WO3 (space group Pm-3m), +1.5% biaxial strain in the (110) plane by GW (G0W0 from PBE) => calculated min. direct gap 1.950 eV [lab value: unstrained WO3 (P21/c): smallest direct gap = 3.5 eV (direct optical gap, photoelectrochemical)]
orthorhombic MgCl₂ (space group Pnnm, orthorhombic) by GW (G0W0 from PBE) => calculated min. direct gap 7.427 eV [lab value: MgCl2 (R-3m): band gap = 9.2 eV]
rhombohedral ordered GaP₀.₄As₀.₆ (space group R3m, rhombohedral), uniaxially strained by +2.25% along [112̄0], zero transverse strain by DFT-PBEsol => reciprocal of the direction-averaged inverse hole effective mass 0.112 m0, E_strained − E_unstrained 4.495 meV per atom, uniaxial stress (+ tensile, − compressive) 3.066 GPa
monoclinic AlBAs₂ (space group C2/m, monoclinic) by rVV10 => N(E) within ~0.2 eV of EF 0.097 states/eV per atom
cubic CaCl₂ (space group Fm3̄m, cubic), applied [110]–[001] shear of +2.25% by DFT-PBEsol => lowest optical phonon frequency at Γ (imaginary shown as negative) 151.1 cm-1, mean high-frequency relative permittivity 3.223
triclinic SnCdSiGeO₇ (space group P1, triclinic), (001) plane strained biaxially by -2% by DFT-PBE => mean atomic volume 13 Å³/atom
GaAlTe2, sheet, -1.6% biaxial strain in its plane by PBE0@PBE => calculated min. direct gap 3.833 eV
monoclinic TaSbO (space group C2/m, monoclinic) by DFT-PBE => N(E) within ~0.4 eV of EF 0.476 states/eV per atom